ZrTiPt2Pd4 [P4/mmm]; PET-OMAD-S (machine-learned potential); energy of mixing ΔE_mix (reference states: ZrPtPd2 and TiPtPd2, both in space group P4/mmm) 6.128 meV atom⁻¹